First-principles data

Ti-Nb-Sn compound TiNb2Sn (No. 131), Zr_Nb defect, substitution level 1/16
functional: r2SCAN+SOC
remark: doubtful: it includes the strain energy of another functional's geometry
substitution energy: -0.06 eV

francium nickel sulfide (Fr2Ni3S4) (No. 69), neutral Fr_i defect, supercell size: 36 atoms, reference: pure elements
functional: r2SCAN+rVV10
formation energy: 1.94 eV

Pt-Pd-Zn compound PtPdZn4, thin film exposing the (100) face, ~8 Å thick, indexed on the ordered crystal's axes, outermost Zn replaced by Ag
functional: HSE06
calculated band gap: 0.00 eV

Hf4S3Se4Te (No. 6), neutral Se_S defect (site 3 of 3), simulation box of 24 atoms
functional: HSE06+D3(BJ)
calculated widest gap near the Fermi level: 0.448 eV
calculated gap between filled and empty levels: 0.448 eV

tin platinum sulfide (Sn2PtS6) (No. 12), nanosheet, 2L
functional: rev-vdW-DF2
electron affinity: 5.05 eV

ZrGe2Si3N8 (No. 44), As_N defect (next to 1 Ge and 3 Si), substitution level 1/16
functional: vdW-DF-cx
remark: doubtful: it includes the strain energy of another functional's geometry
substitution energy: 3.82 eV

(110) Ag3TeSe4 surface (No. 31), 11.0-Å-thick slab
functional: mBEEF
calculated smallest direct gap: 0.510 eV

Zr-Cu-Al compound ZrCu7Al5 (No. 8), neutral V_Cu defect (site 2 of 3), supercell size: 26 atoms, reference: pure elements
functional: r2SCAN-L
remark: doubtful: it includes the strain energy of another functional's geometry
formation energy: 1.38 eV

MgNi4Ga3 (R-3m), (10-10) surface, 4.7 Å film
functional: LDA
remark: doubtful: it includes the strain energy of another functional's geometry
surface energy: 1.50 J/m²

Ti-W compound Ti2W (No. 164), Ta_Ti defect, substitution level 1/36
functional: r2SCAN+SOC
density of states within about 0.4 eV of the Fermi level: 1.303 states/eV per atom

W-Mo compound WMo11 (No. 71), neutral V_Mo defect (site 2 of 5), supercell of 24 atoms, under tungsten-rich conditions
functional: PBEsol
formation energy: 3.30 eV

Pt-Ag compound PtAg2 (No. 10), (100) surface, 20.8-Å-thick slab
functional: r2SCAN
work function: 4.76 eV

SrMnSb2 (P4/nmm), (100) surface, 8.7 Å film
functional: BLYP
remark: not the ground state
calculated band gap: 0.00 eV

bcc Ta, Mg_Ta defect, substitution level 1/32
functional: r2SCAN
lattice constant a: 3.310 Å
mean distance from the doped site to its 8 nearest neighbours: 2.900 Å
change in volume per atom: 0.099 %

LiNbO3-type MgTiO3
functional: HSE06
formation energy: -3.12 eV per atom
expt.: MgTiO3 (R-3): formation enthalpy -1573.6 kJ/mol

(100) FeAsSe surface (No. 14), 10.7-Å-thick slab
functional: r2SCAN+rVV10
calculated band gap: 0.27 eV
expt.: bulk FeAsSe (arsenopyrite type, P21/c): band gap 0.6 eV (ceramic, thermal gap, from data at 600-900 K, resistivity versus temperature)

Zr3Ir2NiZn2Ga (No. 8), neutral Ni_Zn defect, simulation box of 27 atoms
functional: r2SCAN
mean outward shift of the defect site's first shell of neighbours: 0.068 Å
largest shift of a host atom: 0.222 Å

cubic perovskite BaMoO3 (Pm-3m), Sc substituting for Mo, 1 in 8
functional: HSE06
density of states within about 0.4 eV of the Fermi level: 0.232 states/eV per atom

niobium telluride (Nb2Te3) (No. 11), (010) surface, 7.2-Å-thick slab
functional: r2SCAN
density of states within about 0.2 eV of the Fermi level: 0.576 states/eV per atom

Mo-Rh-Al compound MoRh3Al2 (No. 123)
functional: MACE-MPA-0 (machine-learned potential)
elastic constant C44: 134.8 GPa
Poisson's ratio (Hill average): 0.277
longitudinal speed of sound in a polycrystal: 6.525 km/s
transverse speed of sound in a polycrystal: 3.625 km/s
elastic Debye temperature: 500.0 K

NaPdO6I (P312), (11-20) surface, 5.1 Å film
functional: PBEsol
electron affinity: 6.89 eV

Ca2CdO3 (P-3m1), (10-10) surface, 5.9 Å film
functional: HSE06
surface energy: 1.47 J/m²

Co3BSn (Pm-3m)
functional: r2SCAN
density of states within about 0.4 eV of the Fermi level: 0.767 states/eV per atom

calcium cobalt antimonide (CaCoSb2) (No. 129), (100) surface, 8.5-Å-thick slab
functional: r2SCAN
work function: 4.03 eV